Within DFT (PBEsol), the band of the bend of CH bonded to two C and Hf (the 2nd highest in wavenumber of 6 such; one mode per cell) at the reacting site after the step O-H* + (O)2Hf(C5H5)(NMe2)* → (O)3Hf(C5H5)* + HNMe2 (earlier: HfCp(NMe2)3 binds at O-H and loses NMe2 as HNMe2, then the grafted group loses NMe2 as HNMe2 to another O-H) on amorphous SiO2 with 4.1 OH per nm² (1.5 nm² cell) (remark: such values missed their lab check in r2SCAN+rVV10; one small patch, and a learned potential made the glass; the product may have lower forms) is found to have a wave number (harmonic) of 1227 cm⁻¹.